Calculated properties

Si substituting for Mo at the coincidence interface of tetragonal MoSi2(110) with bcc Ta(110) (one antisite atom per 1.06 nm², matched at 3:7 surface cells, rotated by 24.7°, Ta strained by 1.4% and -3.1%) was studied in RPBE (remark: not checked against measurements; an idealized interface, with no sites tried inside the Ta), where its segregation energy from a substitutional site in bulk MoSi2 (negative if bound) (most stable site) equals -3.06 eV.

Within ωB97M-V/SMD//B3LYP-D4, the aqueous SiHF₂-H + HF reaction (Si-H cleavage) (3 additional explicit water molecules, 1 M etchant, associative mechanism) (remark: this method missed its lab check; the change with temperature is unreliable) is found to have a Gibbs energy barrier at 80 °C (largest rise from the reactants or any minimum reached first) of 63.9 kJ/mol and a log10 of the Eyring rate per bond in s⁻¹ (80 °C, 1 mol/L of etchant) of 3.4.